Computed values

r2SCAN+rVV10 gives the reaction TiCl4 → TiCl3* + Cl* (dissociative adsorption) on bare Au(111) (1.16 nm² cell) a Bader atomic charge Q(Ti) of the reacting atom in the transition-state structure of 1.92 e and a Bader atomic charge Q(Cl) of the reacting atom in the transition-state structure of -0.47 e.
r2SCAN+rVV10 gives the reaction GaEt3 → GaEt2* + Et* (dissociative adsorption) on bare TiN(100) (1.16 nm² cell) (remark: a structure isn't fully relaxed) a Bader atomic charge Q(Ti) of the reacting atom in the transition-state structure of 1.93 e, a Bader atomic charge Q(Ga) of the reacting atom in the transition-state structure of 1.05 e and a Bader atomic charge Q(C) of the reacting atom in the transition-state structure of -0.35 e.